Within r2SCAN+rVV10, Mo₂S₂SeTe (space group #156) (remark: without LO-TO splitting) is found to have a highest-frequency Γ mode without LO–TO splitting of 447 cm⁻¹. Ag (space group #166) was studied in EAM (force field) (remark: without LO-TO splitting), where its highest-frequency Γ mode without LO–TO splitting equals 150 cm⁻¹. Within PET-OMat-S (machine-learned potential), SnSi₄Ge₅ (space group #8) (remark: without LO-TO splitting) is found to have a highest-frequency Γ mode without LO–TO splitting of 389 cm⁻¹. Within GGA-PBEsol, InAlN₂ (space group #156) ((112̄0)-plane biaxial strain: +2%) (remark: without LO-TO splitting) is found to have a highest-frequency Γ mode without LO–TO splitting of 673 cm⁻¹. Within GGA-PBE, an isolated sheet of Bi₄Se₃Te₃ (remark: without LO-TO splitting) is found to have a highest-frequency Γ mode without LO–TO splitting of 161 cm⁻¹. cubic CsPbF₃ (space group #221) ((001)-plane biaxial strain: +2%) was studied in GGA-PBE (remark: doubtful; without LO-TO splitting), where its highest-frequency Γ mode without LO–TO splitting equals 142 cm⁻¹. BaCaMgTeO6 (space group F-43m) was studied in SevenNet-0 (machine-learned potential) (remark: without LO-TO splitting), where its highest-frequency Γ mode without LO–TO splitting equals 745 cm⁻¹. Within r2SCAN+D3(BJ), CdZnCl₄ (space group #12) (remark: without LO-TO splitting) is found to have a highest-frequency Γ mode without LO–TO splitting of 249 cm⁻¹. Within MACE-MPA-0 (machine-learned potential), SiSn (space group C2/c) (+1% biaxial strain in the (001) plane) (remark: without LO-TO splitting) is found to have a highest-frequency Γ mode without LO–TO splitting of 379 cm⁻¹. CuPt-ordered In₂PAs (space group #160) ((0001)-plane biaxial strain: -2%) was studied in GGA-PBEsol (remark: without LO-TO splitting), where its highest-frequency Γ mode without LO–TO splitting equals 311 cm⁻¹. Within SevenNet-l3i5 (machine-learned potential), BaPbZr₂O₆ (space group #8) (remark: without LO-TO splitting) is found to have a highest-frequency Γ mode without LO–TO splitting of 680 cm⁻¹. SnBr2 (space group P42/mnm) was studied in PET-OMAD-S (machine-learned potential) (remark: without LO-TO splitting), where its highest-frequency Γ mode without LO–TO splitting equals 141 cm⁻¹.